Compound & Case & Functional & Remark & Minimum bond length from adsorbed-species oxygen to surface molybdenum [Å] & Minimum bond length from adsorbed-species carbon to surface molybdenum [Å] & Length of the longest O-C bond within the adsorbed species [Å] & Intramolecular C–H bond length of the adsorbed species [Å] \\
\hline
HCOO adsorbed on Mo(110) precovered with 2.3 acac per nm² & 1.75 nm² cell, acac: acetylacetonate & rev-vdW-DF2 & the layer has a lower arrangement that the search missed & 2.14 & 2.33 & 1.37 & 1.10 \\